Computed values

compound	space group	method	result
monoclinic Ba$_{3}$Pd$_{4}$Zn$_{7}$	C2/m	r2SCAN	interband part of Im ε(ω) at a photon energy of 3 eV 7.3; interband part of Im ε(ω) at a photon energy of 5 eV 3.9
orthorhombic CoNi$_{3}$Si$_{2}$	Ibam	r2SCAN	interband part of Im ε(ω) at a photon energy of 3 eV 13; interband part of Im ε(ω) at a photon energy of 5 eV 11
cubic ZrPtAgIn	F-43m	r2SCAN	interband part of Im ε(ω) at a photon energy of 3 eV 16; interband part of Im ε(ω) at a photon energy of 5 eV 13
monoclinic Au$_{8}$Zn$_{2}$Sb	C2/m	r2SCAN	interband part of Im ε(ω) at a photon energy of 3 eV 8.3; interband part of Im ε(ω) at a photon energy of 5 eV 4.8
La2Au4AlSi3	P-4m2	r2SCAN	interband part of Im ε(ω) at a photon energy of 0.5 eV 44; interband part of Im ε(ω) at a photon energy of 0.75 eV 25; interband part of Im ε(ω) at a photon energy of 1 eV 21; interband part of Im ε(ω) at a photon energy of 1.25 eV 14; interband part of Im ε(ω) at a photon energy of 1.5 eV 13; interband part of Im ε(ω) at a photon energy of 2 eV 18
orthorhombic La$_{4}$Sb$_{2}$TeS	Imma	r2SCAN+rVV10	interband part of Im ε(ω) at a photon energy of 0.5 eV 13; interband part of Im ε(ω) at a photon energy of 0.75 eV 4.4; interband part of Im ε(ω) at a photon energy of 1 eV 1.9; interband part of Im ε(ω) at a photon energy of 1.25 eV 1.1; interband part of Im ε(ω) at a photon energy of 1.5 eV 1.5; interband part of Im ε(ω) at a photon energy of 2 eV 5.4
trigonal Mg$_{6}$Ir$_{2}$Pd	P-3m1	r2SCAN	interband part of Im ε(ω) at a photon energy of 3 eV 11; interband part of Im ε(ω) at a photon energy of 5 eV 4.4
tetragonal La$_{2}$MgRh$_{2}$	P4/mbm	r2SCAN	interband part of Im ε(ω) at a photon energy of 3 eV 13; interband part of Im ε(ω) at a photon energy of 5 eV 7.2